The reaction O-Pd(acac)* + H2 → O-PdH* + Hacac (co-reactant's ligand exchange; following O-H* + Pd(acac)2 → O-Pd(acac)* + Hacac; the grafted Pd is bonded to one O and one OH of the surface) on OH-terminated α-cristobalite SiO2(101) with 4.9 OH nm⁻² as single silanols (1.63 nm² supercell) was studied in RPBE//r2SCAN+rVV10 (remark: r2SCAN+rVV10 missed its lab check on barriers), where its forward barrier from the adsorbed state equals 1.21 eV, its saddle-point energy relative to the reactant asymptote equals 1.28 eV, its activation barrier for the reverse reaction, starting from the adsorbed products equals 0.82 eV and its overall E_a (max. rise from any state to a later state, incl. desorption) equals 1.28 eV.

Within HSE06-D3(BJ)//r2SCAN+rVV10 with a CCSD(T) cluster correction, the etch step (*Si)3Si(OH) + H2O(g) → (*Si)2Si(OH)2 + *SiH (H2O breaking the Si-Si back bond) on Si(111), with one OH on each top Si atom (1.15 nm² cell) (remark: r2SCAN+rVV10 missed its lab check on barriers) is found to have a forward barrier from the adsorbed state of 2.12 eV, a saddle-point energy relative to the separated-reactant asymptote of 1.38 eV and an activation energy of the reverse reaction of 1.78 eV.

The etch step (*Ge)2GeBr2 + HF(g) → (*Ge)GeBr2F + *GeH (HF breaking the Ge-Ge back bond; once the site has reacted with 1 Br2) on Ge(111) covered by 1 ML Br (one per top Ge atom) (1.25 nm² surface cell) was studied in HSE06-D3(BJ)//r2SCAN+rVV10 (remark: r2SCAN+rVV10 missed its lab check on barriers; a barrierless path may exist; a higher saddle may lie on the way; an adsorbed atom starts beneath the surface; includes the strain of a crowded layer; other bonds change too; the path was followed in a higher electronic state; the saddle covers only a later part of the step), where its E_TS − E_IS equals 1.27 eV.

Within RPBE//r2SCAN+rVV10, the etch step (*Si)GeCl3 + *Si-Cl → *Si-*Si + GeCl4(g), where the two that stay were already bonded before the step (GeCl4 leaving, with a neighbour's Cl; once the site has reacted with 2 HCl) on (2×1) Si0.5Ge0.5(100) with one chlorine atom chemisorbed on each atom of the surface dimers (four-coordinate Ge site, Ge-Cl = 2.15/2.15/2.15 Å and Ge-Si = 2.43 Å in the initial state, 2.43 Å bond dissociates, 1.22 nm² periodic cell) (remark: r2SCAN+rVV10 missed its lab check on barriers; includes the strain of a crowded layer; one random arrangement of the alloy) is found to have an activation energy of 0.77 eV and an overall E_a (max. rise from any state to a later one, incl. desorption) of 0.77 eV.

Within r2SCAN+rVV10, the etch step *Ga + *SbH2 + HBr(g) → *Ga-Br + SbH3(g) (HBr turning SbH2 into SbH3; once the site has reacted with 2 HBr) on clean (110) facet of GaSb (1.58 nm² surface cell) (remark: not checked against measurements; a higher saddle may lie on the way; the barrier may be largely the molecule's release from another site; the saddle covers only a later part of the step) is found to have a forward barrier from the adsorbed state of 0.64 eV and a saddle-point energy relative to the separated-reactant asymptote of 0.11 eV.

The reaction Ti-O + CH3OH → Ti-OCH3 + H-O of one molecule with one Ti-O bond in vitreous TiO2 (at the bond with the lowest TS energy found) was studied in PBE0-D3(BJ) on r2SCAN+rVV10 geometries (remark: barely checked against measurements; a learned potential made the glass; probably about 0.2 eV too low, to judge by coupled cluster on molecules; the search is unsure in glasses with a metal; the molecule may have easier ways to react; the attacked bond doesn't fully break), where its activation energy E_a from the lowest-energy pre-reaction state at the bond equals 0.22 eV.

Within RPBE//r2SCAN+rVV10, the etch step (*N)2(*NH)Si(NH2) + HF(g) + NH3(g) → (*N)2SiF(NH2)···*NH2 + NH3(g) (HF adding across the Si-N back bond (to *NH), with NH3 as the proton's relay) on amorphous Si3N4 with 4.3 NH2 and 4.3 NH per nm² (at the Si that starts bonded to N at 1.71, N at 1.71, N at 1.81 and N at 1.85 Å, 1.16 nm² cell) (remark: r2SCAN+rVV10 missed its lab check on barriers; a higher saddle may lie on the way; a lower path may exist; its edge-sharing tetrahedra may be unusually reactive; one patch of a glass that a learned potential made; one site of one small amorphous model; other bonds change too; the saddle covers only a later part of the step; the surface is metastable, as it has a lower form) is found to have a forward barrier from the adsorbed state of 1.03 eV and a saddle-point energy relative to the separated-reactant asymptote of 0.34 eV.

Within RPBE//r2SCAN+rVV10, the ligand transfer Cl* + Zn(C2H5)2 → C2H5* + ZnCl(C2H5), which hands C2H5 to a top Ga atom (originally bonded to 3 N and 2 Cl) on GaN(0001) with 75 % Cl coverage relative to top-layer Ga (1.05 nm² surface cell) (remark: r2SCAN+rVV10 missed its lab check on barriers; the polar slab has an unscreened field) is found to have an E_TS − E_IS of 1.69 eV, a saddle-point energy relative to the separated reactants of 1.99 eV, a reverse activation barrier relative to the adsorbed products of 0.81 eV and an overall activation barrier including product desorption (maximum energy increase from any state to a subsequent one) of 1.99 eV.